Calculations on a (010) slab of Bi₃AsS₃ (space group No. 11) (film 8.2 angstroms in thickness) with HISS yield an IP of 5.46 eV.
Calculations on a (100) slab of In₆P₅As (space group No. 5) (film 18.8 angstroms in thickness) with DFT-LDA yield an IP of 5.25 eV.
Calculations on the (100) surface of In4AlPSb4 (space group Imm2) (6.7 Å film) with r2SCAN+SOC yield an IP of 4.97 eV.
With SCAN+rVV10, we obtain for a (110) slab of KO (potassium peroxide) (space group No. 64) (film 9.6 angstroms in thickness) an IP of 2.38 eV.